We ran HSE06 hybrid DFT on the (0 0 1) face of Ba2Bi2Ca2O (I4/mmm) (outermost layer Ba, subsurface Bi, from the bulk band edges) and found that its ionization energy is 2.92 eV.
We ran r²SCAN with HSE06 band edges on In-site Mg in In6O12Te (R-3) (in the growth that favours it most) and found that its formation energy at the VBM for charge state +2 is 0.41 eV, its formation energy at the VBM for charge state +1 is 1.18 eV, its formation energy at the VBM for charge state 0 is 2.09 eV and its formation energy at the VBM for charge state -1 is 3.10 eV.
When the (1 0 0) face of MnTa4W (P4/mmm) (outermost layer a half-occupied layer of Ta2Mn, subsurface Ta2W) is calculated with r2SCAN meta-GGA, the vacuum work function is 3.96 eV.
We ran DD-RSH-CAM on O vacancy in orthorhombic CaZrO3 (Pnma) (site 4c at 0.46 0.25 0.61) (remark: further charges may be stable) and found that its luminescence band width at 300 K for capture of a hole by the defect with charge +1 is 0.66 eV.
When the (0 2 1) face of brookite O2Ti (Pbca) (outermost layer 2 O, subsurface Ti2O) is calculated with r2SCAN meta-GGA, the outward relaxation of surface O atoms relative to the slab center is -0.05 Å.
When Be-site Al in BeCd3S4 (I-42m) is calculated with r²SCAN with HSE06 band edges, the trap level E_t − E_v (0/+) is 2.67 eV and the trap depth E_c − E_t (0/+) is 0.04 eV.
We ran r2SCAN meta-GGA on the (10-11) face of Al9Fe3Si (P6_3/mmc) (outermost layer Al, subsurface 2 Al and, on the other side, outermost layer 2 Al, subsurface Fe2Si) and found that its avg. surface energy γ_s is 1.62 J/m2 and its average isotropic surface stress (positive = tensile) is 1.5 N/m.
We ran r²SCAN+rVV10 on the (1 3 0) face of OSn (Pmn2_1) (outermost layer O (out of OSn), subsurface Sn (out of OSn) and OSn, from the bulk band edges) and found that its E_vac − E_CBM is 3.48 eV. Experiment gives OSn (P4/nmm) an electron affinity of 3.8 eV (printed film about 4 nm thick, UPS).